First-principles data

ordered Hf0.5Ti0.5NbO4 [C222, orthorhombic] | SevenNet-0 (machine-learned potential) | formation energy -2.9 eV/atom
IrCu [P4/mmm, tetragonal], neutral missing Cu atom, 32-atom cell | r²SCAN | density of electronic states g(E) within roughly 0.4 eV on either side of the Fermi level 1.348 states/eV per atom
(100)-oriented orthorhombic CaMnO3 surface, 7.9 Å film | LAK (remark: not the ground state) | EA 5.7 eV
(11-20)-oriented ordered In0.5Al0.5P0.5Sb0.5 surface [P3m1, trigonal], 6.4 Å film | PBE | E_surf 0.3 J/m^2
rock-salt InP [Fm-3m, cubic], Sn-for-In substitution, 1 in 16 | r²SCAN (remark: doubtful) | density of electronic states g(E) within roughly 0.4 eV on either side of the Fermi level 0.425 states/eV per atom
ThSc3As4 [Pm-3m, cubic], Sn-for-As substitution (next to 6 Sc), 6.25% Sn | r²SCAN | density of electronic states g(E) within roughly 0.4 eV on either side of the Fermi level 0.261 states/eV per atom
InGaP2 [P3m1], (11-20) surface, 6.0 Å film | r²SCAN | EA 4.4 eV
ZrTiO4 [P21/m], (010) surface, 3.8 Å film | PBE+U (remark: doubtful: it includes the strain energy of another functional's geometry) | E_surf 0.5 J/m^2
Al2SiO5 [Cmcm] | PBEsol | formation energy -3.0 eV/atom; vs measured: Al2SiO5 (phase not stated): formation enthalpy = -619.5 kcal/mol (298 K)
NbWCN [P3m1, trigonal], Hf-for-W substitution, 1 in 9 | PBE | density of electronic states g(E) within roughly 0.4 eV on either side of the Fermi level 0.313 states/eV per atom
In5GaP5Sb [P3m1, trigonal] | PET-OMat-S (machine-learned potential) | elastic modulus C44 24.91 GPa | Poisson's ratio (Hill) 0.284 | HV (empirical estimate) 4.106 GPa
In3P2As [P3m1], neutral In vacancy (next to 3 As and 1 P), 24-atom cell | r²SCAN | mean radial shift ⟨Δr⟩ of the defect's first neighbours (negative if inward) -0.242 angstrom | maximum displacement of a host atom from its unrelaxed position 0.258 angstrom
ordered ZnSe0.5Te0.5 [P3m1, trigonal], neutral missing Se atom (site 1 of 3), 36-atom cell | PBE | mean radial shift ⟨Δr⟩ of the defect's first neighbours (negative if inward) 0.008 angstrom | maximum displacement of a host atom from its unrelaxed position 1.017 angstrom
(110)-oriented delta′-Ti2N surface, 4.4 Å film | PBE | density of electronic states g(E) within roughly 0.2 eV on either side of the Fermi level 1.255 states/eV per atom
Na4ZnCdS4 [I222], (001) surface, 16.3 Å film | LDA | IP 4.9 eV
Si3Ge2Sn [P3m1], (11-20) surface, 6.1 Å film, hydrogen-capped | PBE | E_surf with the bulk solid and H2 molecules as reference states 0.157 J/m^2